Computed values

initially pristine TiN (100), with 5.6 N per nm² replaced by O, 0.71 nm² cell by r²SCAN+rVV10 -> Q_Bader (mean) of added O bound to 5 Ti -1.46 e, ⟨d(O–Ti)⟩ for added O bonded to 5 Ti 2.203 Å
gas-phase reaction Hf(CH3)2Cp2 + SiH(NH2)3 → HfH(CH3)Cp2 + Si(CH3)(NH2)3, second reactant: a molecular model of a hydride on nitride; surface modeled: silicon nitride by PBE0-D3(BJ)//ωB97X-D3(BJ) (remark: not checked against measurements) -> molar reaction enthalpy ΔrH at T = 298 K -21.2 kJ/mol
porous organosilicate glass (SiCOH) with two methyl groups to three Si (modelled as Si27C18O45H54), reaction Si-O + HCl → Si-Cl + H-O of one molecule with one Si-O bond, at one 1.63 Å bond picked for a low transition state, with the attacked Si bonded to 3 O and 1 C, and the leaving O to 2 Si at an angle of 144° to the bond by r²SCAN+rVV10 (remark: this method missed its lab check on reaction energies; the glass is a bond-switching model) -> ΔG of reaction at 25 °C, 1 bar per gas 0.47 eV, ΔG of reaction at 400 °C, 1 bar per gas 1.01 eV, ΔG of reaction at 900 °C, 1 bar per gas 1.67 eV
perovskite CaTiO3 with 6 Y for Ca and 6 Al for Ti in 8 formula units, one quasi-random cell, stress-free, space group Pm, pseudocubic axes a ≤ b ≤ c, single domain at 0 K and fixed strain by LDA (remark: the same calculation in r2SCAN+rVV10 missed its lab check; the perovskite cell's tilts and polarity may come from its cation order; r2SCAN+rVV10 overestimates undoped CaTiO3's permittivity) -> orientationally averaged static dielectric constant 20.8, static relative permittivity along the a axis 23.1, total (electronic + ionic) dielectric constant along b 20.0, static permittivity parallel to the c axis 19.3